* Ca2Ge3O8 (C2/m), (110) surface, 15.4 Å film: PBEsol computed smallest valence-to-conduction band gap at the same k-point 3.059 eV
* monoclinic HgZnSe2 (Cm): r2SCAN computed smallest valence-to-conduction band gap at the same k-point 0.360 eV
* zinc blende BePo(110) slab, film thickness 10.3 Å: r2SCAN computed smallest valence-to-conduction band gap at the same k-point 2.293 eV
* orthorhombic CuBiS2(100) slab (Fdd2), film thickness 9.5 Å: HISS computed smallest valence-to-conduction band gap at the same k-point 1.779 eV; vs lab value: bulk CuBiS2 (Pnma): band gap = 1.65 eV
* triclinic NbSeSI2 (P-1), 2D slab, 1 monolayer: r2SCAN+D3(BJ) computed smallest valence-to-conduction band gap at the same k-point 1.751 eV
* RbKSe5 (Cm), (010) surface, 8.4 Å film: HSE06 computed smallest valence-to-conduction band gap at the same k-point 1.789 eV
* monoclinic Pb2Ti3O8 (C2/m): GW (G0W0 from r2SCAN) computed smallest valence-to-conduction band gap at the same k-point 3.821 eV
* rhombohedral GaAlAsSb(11-20) slab (R3m), film thickness 4.2 Å: r2SCAN+D4 computed smallest valence-to-conduction band gap at the same k-point 1.924 eV
* ZrSnS4 (Imma), (110) surface, 5.1 Å film: HSE03 computed smallest valence-to-conduction band gap at the same k-point 2.088 eV
* orthorhombic MgZn2Te3 (Cmc2_1): r2SCAN computed smallest valence-to-conduction band gap at the same k-point 2.043 eV
* α-Mg2C3(100) slab, film thickness 13.2 Å: r2SCAN computed smallest valence-to-conduction band gap at the same k-point 1.565 eV
* orthorhombic CsO(110) slab (Cmce), film thickness 10.6 Å: LDA computed smallest valence-to-conduction band gap at the same k-point 0.754 eV
* monoclinic Sr2AlGeP(010) slab (P2_1/m), film thickness 12.7 Å: PBEsol computed smallest valence-to-conduction band gap at the same k-point 0.436 eV
* monoclinic SrLa2SnO6(001) slab (P2_1/c), film thickness 9.0 Å: HSE06 computed smallest valence-to-conduction band gap at the same k-point 3.474 eV
* monoclinic K2HgTe2 (C2/m): HSE06 computed smallest valence-to-conduction band gap at the same k-point 2.428 eV, hole effective mass (harmonic mean over directions) 1.017 m_e
* orthorhombic BaCu2Te2 (Pnma): HSE06 computed smallest valence-to-conduction band gap at the same k-point 1.356 eV
* rhombohedral BaSrPBr(11-20) slab (R3m), film thickness 4.5 Å: HSE06 computed smallest valence-to-conduction band gap at the same k-point 1.893 eV
* LuScO3 (Pnma), (100) surface, 8.4 Å film: TM computed smallest valence-to-conduction band gap at the same k-point 2.953 eV
* trigonal Na3InCl6 (P-31c), (0001) surface, 6.2 Å film: HSE06 computed smallest valence-to-conduction band gap at the same k-point 5.500 eV
* BiInSe3 (Pnma), (100) surface, 9.8 Å film: HSE06 computed smallest valence-to-conduction band gap at the same k-point 1.561 eV
* monoclinic SiSTe (P2_1/c): r2SCAN+rVV10 computed smallest valence-to-conduction band gap at the same k-point 2.369 eV
* monoclinic HfPt3Se8 (C2/m), 2D slab, 2 layers thick: r2SCAN computed smallest valence-to-conduction band gap at the same k-point 0.915 eV
* Sc2CS (P63/mmc): HSE06 (remark: doubtful) computed smallest valence-to-conduction band gap at the same k-point 1.339 eV
* monoclinic Nb2Sn3S6Se4 (Cm): rev-vdW-DF2 (remark: doubtful: the gap is so narrow that the bands may be crossed or inverted) computed smallest valence-to-conduction band gap at the same k-point 0.270 eV